Task: estimate the SevenNet-0 (machine-learned potential) result for Co<sub>3</sub>Pt<sub>5</sub> in Pmm2.
Answer: lowest zone-centre optic mode frequency (negative when imaginary) 30.38 cm^-1

Q: What does hybrid DFT (HSE06) give for MgTiPd<sub>4</sub> in Cmmm (keeping the MgTiAu<sub>4</sub> lattice)?
A: The calculated E<sub>gap</sub> is 0.0 eV.

Task: estimate the DFT (PBEsol) result for VAu<sub>6</sub>Li in P4/mmm.
Answer: mean atomic volume 17 Å^3/atom

Task: estimate the DFT (PBEsol) result for RhSbS in Pmn21 (on the lattice of RhAsS).
Answer: Voigt–Reuss–Hill shear modulus 77.86 GPa, VRH Young's modulus 211.1 GPa, polycrystalline Poisson's ratio ν (Hill average) 0.356, isotropic aggregate V<sub>P</sub> 6.343 km s⁻¹, transverse elastic wave velocity in the polycrystal 3.003 km s⁻¹ and elastic Debye temperature θ<sub>D</sub> 395.5 K